Simulation summary

| crystal | space group | system | method | remark | result |
|---|---|---|---|---|---|
| InGaAlN₃ | P2₁ | (100) slab, slab thickness = 4.9 Å | DFT (PBEsol) | - | VBM depth below vacuum 5.14 eV |
| WNbS₂Se₂ | P3m1 | neutral Li interstitial, 24 atoms per supercell | DFT-LDA | doubtful | mean density of states in a window of roughly ±0.4 eV centred on EF 0.303 states/eV per atom |
| Pb₃Si₅ | R3m | - | r²SCAN+rVV10 | doubtful: it includes the strain energy of another functional's geometry | formation energy from the elements 0.37 eV atom⁻¹ |
| Sn₂SSe | - | sheet | DFT-LDA | doubtful | CBM depth below vacuum 3.63 eV |
| WGeSi | I4mm | (100) slab, slab thickness = 8.1 Å | SevenNet-l3i5 (machine-learned potential) | - | E_surf 2.32 J/m^2 |
| Ta₆In₅ | P6₃/mmc | neutral In vacancy (next to 9 Ta), 44-site supercell, μ_Ta at the Ta-rich limit | DFT (r2SCAN) | doubtful: it includes the strain energy of another functional's geometry | formation enthalpy 3.92 eV |
| GaAlAs₂ | P3m1 | - | HSE06@PBE | - | calculated energy gap 1.49 eV |
| CdO | Fm-3m | F substituting for O, 1 in 16 | vdW-DF-C09 | doubtful: it includes the strain energy of another functional's geometry | substitution energy E_sub -1.09 eV |
| Si2GeSn | P3m1 | (11-20) surface, 6.2 Å film, hydrogen-capped | rVV10 | - | VBM depth below vacuum 5.18 eV |
| Hf₃NbN₄ | Pm3̄m | neutral N vacancy (next to 4 Hf and 2 Nb), 32 atoms per supercell | DFT (PBE) | - | average outward movement of the atoms coordinating the defect site -0.032 angstrom; greatest distance moved by any host atom 0.092 angstrom |
| Ga2PAs | P-4m2 | (100) surface, 9.8 Å film | DFT (PBEsol) | - | average nearest-neighbour interatomic distance 2.374 angstrom; z_max − z_min of the slab's atomic positions 8.432 angstrom; closest atom–atom distance 2.322 angstrom |
| SiO2 | - | (110) film, about 11 Å thick | DFT (r2SCAN) | - | VBM depth below vacuum 8.51 eV |